Simulation summary

A Co interstitial in Cd$_3$ZnTe$_4$ in I$\bar{4}$2m, #121 was studied in the study of a defect (r2SCAN, against HSE06's band edges), where its ΔH$_f$ of the defect at E$_F$ = E$_{VBM}$ + E$_g$/2 in its most favorable growth limit equals 1.80 eV and its interstitial E$_f$ at E$_F$ = E$_g$/2 (elemental chemical potential) equals 1.80 eV.

chalcopyrite copper gallium telluride (compare: mixture) was studied in PBEsol against the same mixture relaxed again, where its PBEsol energy relative to the mixture of competing phases equals -29 meV/atom.

Cd$_3$Te$_2$Se in Cc, #9 was studied in r2SCAN+rVV10, where its magnetic moment equals 0.00 μ_B/atom.

Interstitial Na in Cd4Se3S in Pmn21 was studied in a hydrogen-like model (on r2SCAN's band mass) (remark: a hydrogen-like estimate), where its donor ionization energy ΔE$_D$ from the conduction band edge equals 0.02 eV and its distance of the deepest charge transition level from the closer band edge equals 0.02 eV.